DFT results

* 2H-MoTe2 in P63/mmc, K on Mo's site: r2SCAN+rVV10 with HSE06 band edges (remark: a charge may not be stable) transition level above valence band (+1/0) 0.12 eV, transition level below conduction band (+1/0) 1.07 eV, transition level above valence band (0/-1) 0.35 eV, transition level below conduction band (0/-1) 0.84 eV
* stibnite (Sb2S3), interstitial Zn atom (Zn_i): HSE (remark: a lower state may be missing; this method missed its lab check) transition level above valence band (+2/0) 1.10 eV, transition level below conduction band (+2/0) 0.73 eV
* cubic Mg3CdTe4 in P-43m, No. 215, Pb atom occupying a Cd lattice site (PbCd), ordered phase of the alloy: HSE (remark: spin-orbit coupling matters here, and is left out; a charge may not be stable; the host's gap may be too narrow) transition level above valence band (+2/+1) 0.24 eV, transition level below conduction band (+2/+1) 2.51 eV
* CuAu-ordered GaAlAs2, Sr atom occupying an Al lattice site (SrAl), ordered phase of the alloy: HSE (remark: not checked against measurements) transition level above valence band (0/-1) 0.60 eV, transition level below conduction band (0/-1) 1.25 eV
* cubic BN, Sr atom occupying a B lattice site (SrB): HSE (remark: not converged with the cell's size; the host's gap may be too narrow; not checked against measurements) transition level above valence band (0/-1) 1.96 eV, transition level below conduction band (0/-1) 3.83 eV
* orthorhombic Si2N2O in Cmc2_1, No. 36, Al atom occupying a Si lattice site paired with a N-on-O antisite (AlSi–NO), most stable configuration of each charge state: r²SCAN (remark: the pair may not be bound; not checked against measurements) transition level above valence band (0/-1) 0.89 eV, pressure coefficient of the transition level's height above the valence band (0/-1) 11 meV/GPa, pressure coefficient of the transition level's depth below the conduction band (0/-1) 56 meV/GPa
* luzonite Ga3AlAs4, Ag atom occupying a Ga lattice site (AgGa), ordered phase of the alloy: r2SCAN with HSE06 band edges (remark: less sure for a partly filled d or f shell) transition level above valence band (0/-1) 0.42 eV, transition level below conduction band (0/-1) 1.25 eV, transition level above valence band (-1/-2) 0.82 eV, transition level below conduction band (-1/-2) 0.86 eV
* rhombohedral LaAlO3, Ca atom occupying a La lattice site paired with a missing O atom (CaLa–VO), most stable configuration of each charge state: r²SCAN (remark: not checked against measurements) transition level above valence band (+1/0) 3.02 eV